DFT results

Si1 Ti1 [Pnma], atomic site-swapping disorder, long-range order parameter S = 0.75, with 1 fully ordered and 0 fully disordered by DFT (PBEsol) (remark: the lattice partly rebuilt itself on relaxing; a cell changed shape, which a film might not allow) -> typical d_NN(Si–Si) 2.39 Å, typical shortest Si–Ti distance for each Si atom 2.52 Å, typical d_NN(Ti–Ti) 2.91 Å
hydroxylated m-ZrO₂(-111) with 4.5 × 10¹⁴ bridging OH/cm², reaction Ru(tmm)(CO)3 → Ru(tmm)(CO)2* + CO (Ru(tmm)(CO)3 = tricarbonyl(trimethylenemethane)ruthenium) at a full inhibitor layer of acetylacetone (enol) (bound by Hacac + OH* → C5H7O2* + H2O; 3.0 per nm²), 1.33 nm² supercell, gas pressure 10 Pa by transition-state theory on rev-vdW-DF2//r2SCAN+rVV10 (remark: not checked against measurements; from a constrained structure, not a true saddle; with estimated vibrations) -> base-10 logarithm of the unimolecular rate constant from the adsorbed state in s⁻¹ at 250 °C -26.8
zinc-blende InP [F-43m], substitutional gallium impurity at the phosphorus site (Ga_P), M_tot = 1 μ_B at q = -1, M_tot = 0 μ_B at q = -2 by DFT (r2SCAN) (remark: such energies were too low in their lab check) -> vertical photoionization energy for electron emission from charge state -2 0.36 eV, E_em for hole capture at q = -2 (vertical, if radiative) 0.67 eV
low-density a-InGaZnO₄ model with ρ = 4.75 g·cm⁻³, O atom (neighbours Ga at 1.90 Å (which has 4 O), Zn at 2.00 Å (4 O), In at 2.21 Å (5 O), In at 2.51 Å (5 O); 2.5 Å from the defect) at interstitial H (charge -1; as H on metal; nearest metals Ga at 1.6 Å, Ga at 2.0 Å, Ga at 2.8 Å, Zn at 3.3 Å and In at 3.4 Å) by HSE06 ΔSCF on r2SCAN geometries (remark: not checked against measurements; a learned potential made the glass; usually not the lowest form at this charge; without the cell's charged background, about 0.2 eV higher per unit of positive charge) -> XPS chemical shift ΔE_b of the O 1s level relative to its mean in the defect-free film -0.09 eV
Si₂Cl₆ adsorbed on the (10-12) facet of TaSi₂ with Si as the terminating layer by detailed balance with unit sticking on r2SCAN+rVV10//rev-vdW-DF2 (remark: the same calculation in rev-vdW-DF2 missed its lab check on binding energies) -> base-10 logarithm of the desorption rate constant in s⁻¹ at 200 °C 11.9, base-10 logarithm of the desorption rate constant in s⁻¹ at 300 °C 12.7, base-10 logarithm of the desorption rate constant in s⁻¹ at 400 °C 13.3
protolytic elimination of CH₄ from Al(CH₃)₃ + N₂H₄ to form Al(NH₂NH)(CH₃)₂ in the gas phase by ωB97M-V//ωB97X-D3(BJ) -> ΔH of reaction at 298 K -102.1 kJ mol⁻¹, Δ_rG(100 °C, 1 bar) -91.9 kJ mol⁻¹, Δ_rG(200 °C, 1 bar) -89.8 kJ mol⁻¹, Δ_rG(300 °C, 1 bar) -87.8 kJ mol⁻¹, Δ_rG(400 °C, 1 bar) -85.9 kJ mol⁻¹
gaseous NiF(acac), name: (acetylacetonato)fluoronickel by B2GP-PLYP-D3(BJ)//ωB97X-D3(BJ) (remark: not checked against measurements; a ground state's spin is unsure) -> adiabatic IP 8.87 eV
F-terminated m-HfO₂(-111) (18.3 F nm⁻²), Si atom (bonded to 3 C and Cl) of intact adsorbed SiMe3Cl, adsorbate coverage of 0.76 per nm² by PBEsol ΔSCF on r2SCAN+rVV10 geometries (remark: its lab check passed, but had no case like this; the surface is metastable, as it has a lower form; a bond of the surface opens) -> silicon 2p3/2 ionisation energy referred to the adsorbate-free surface's vacuum level after calibration against a single measured line 107.96 eV